Simulation summary

TiAs (P63/mmc), (11-20) surface, 5.4 Å film
functional: DFT (PBE)
density of states within about 0.4 eV of the Fermi energy: 0.716 states/eV per atom

Co$_{2}$NiSi$_{6}$ (C2/m, monoclinic), neutral interstitial hydrogen (H$_{\mathrm{i}}$), simulation box of 36 atoms
functional: DFT-LDA
density of states within about 0.4 eV of the Fermi energy: 0.222 states/eV per atom

Si$_{2}$CGe (P$\bar{4}$m2, tetragonal)
functional: GFN1-xTB (tight binding)
density of states within about 0.4 eV of the Fermi energy: 0.112 states/eV per atom

SnGe$_{5}$ (P3m1, trigonal), neutral tin-on-germanium antisite defect (SnGe) (site 2 of 5), simulation box of 24 atoms
functional: DFT-LDA
density of states within about 0.4 eV of the Fermi energy: 0.069 states/eV per atom

NbZrO$_{4}$ (P$\bar{4}$m2, tetragonal), neutral zirconium self-interstitial (Zr$_{\mathrm{i}}$), simulation box of 24 atoms
functional: DFT (PBE)
remark: doubtful
density of states within about 0.4 eV of the Fermi energy: 0.421 states/eV per atom

Si7C4Ge3 (R3m), P substituting for C (site 4 of 4), 8.33% P
functional: PBE+D3(BJ)
density of states within about 0.4 eV of the Fermi energy: 0.225 states/eV per atom

ordered Si$_{1.5}$Ge$_{0.5}$C (I$\bar{4}$m2, tetragonal)
functional: r2SCAN+rVV10
density of states within about 0.4 eV of the Fermi energy: 0.151 states/eV per atom

Nb$_{2}$MoN$_{3}$ (P$\bar{6}$m2, hexagonal), carbon-on-nitrogen substitution (CN) (next to 3 Mo and 3 Nb), on 1 of 12 sublattice sites
functional: LAK
density of states within about 0.4 eV of the Fermi energy: 0.230 states/eV per atom

Ga$_{3}$AsSb$_{2}$ (P3m1, trigonal), germanium-on-arsenic substitution (GeAs), on 1 of 4 sublattice sites
functional: DFT (PBE)
density of states within about 0.4 eV of the Fermi energy: 0.151 states/eV per atom

PdTeSe (P3m1, trigonal), iodine-on-selenium substitution (ISe), on 1 of 9 sublattice sites
functional: DFT (PBEsol)
density of states within about 0.4 eV of the Fermi energy: 0.451 states/eV per atom

ordered Nb$_{0.8}$Ta$_{0.2}$N (Amm2, orthorhombic)
functional: r2SCAN meta-GGA
density of states within about 0.4 eV of the Fermi energy: 0.089 states/eV per atom

ZrTa5C6 (P-3m1)
functional: TPSS
density of states within about 0.4 eV of the Fermi energy: 0.301 states/eV per atom

ordered Pt$_{2}$Ge$_{0.5}$Si$_{0.5}$ (C2/m, monoclinic), neutral germanium-on-silicon antisite defect (GeSi), simulation box of 24 atoms
functional: DFT (PBEsol)
density of states within about 0.4 eV of the Fermi energy: 0.262 states/eV per atom

HfWN (P31m, trigonal), carbon-on-nitrogen substitution (CN) (site 1 of 2), 16.7% C doping
functional: WC
density of states within about 0.4 eV of the Fermi energy: 0.298 states/eV per atom

WZrSb$_{2}$Cl$_{2}$ (P$\bar{6}$m2, hexagonal), neutral interstitial fluorine (F$_{\mathrm{i}}$), simulation box of 24 atoms
functional: TPSS
density of states within about 0.4 eV of the Fermi energy: 0.454 states/eV per atom

Ca$_{4}$InBi (P4mm, tetragonal), scandium-on-calcium substitution (ScCa) (next to 1 Bi, 8 Ca and 4 In), on 1 of 16 sublattice sites
functional: rSCAN
remark: doubtful
density of states within about 0.4 eV of the Fermi energy: 0.714 states/eV per atom

Zr2W2C3 (R3m), Cl substituting for C (site 2 of 3), 1 in 12
functional: DFT (PBEsol)
density of states within about 0.4 eV of the Fermi energy: 0.378 states/eV per atom

Au$_{2}$In$_{3}$Sn (R3m, rhombohedral), neutral indium self-interstitial (In$_{\mathrm{i}}$), simulation box of 24 atoms
functional: DFT (PBEsol)
remark: doubtful
density of states within about 0.4 eV of the Fermi energy: 0.329 states/eV per atom

ordered Ni$_{2}$Ge$_{0.25}$Si$_{0.75}$ (Pm, monoclinic), titanium-on-nickel substitution (TiNi) (site 5 of 8), on 1 of 16 sublattice sites
functional: DFT (PBEsol)
density of states within about 0.4 eV of the Fermi energy: 0.536 states/eV per atom

filled skutterudite LaFe$_{4}$P$_{12}$
functional: DFT-LDA
remark: doubtful
density of states within about 0.4 eV of the Fermi energy: 0.303 states/eV per atom

ScSn$_{3}$ (P6$_{3}$/mmc, hexagonal)
functional: r2SCAN meta-GGA
density of states within about 0.4 eV of the Fermi energy: 0.545 states/eV per atom

NbWSTe$_{3}$ (P3m1, trigonal)
functional: r2SCAN meta-GGA
density of states within about 0.4 eV of the Fermi energy: 0.478 states/eV per atom

RuCuAl$_{4}$ (R$\bar{3}$m, rhombohedral)
functional: DFT-LDA
remark: doubtful: the average over energy may be far from the value at the Fermi level itself, and can even change the other way
density of states within about 0.4 eV of the Fermi energy: 0.381 states/eV per atom

PtNiCuAl$_{3}$ (R3m, rhombohedral), lead-on-platinum substitution (PbPt), 25% Pb doping
functional: DFT-LDA
density of states within about 0.4 eV of the Fermi energy: 0.474 states/eV per atom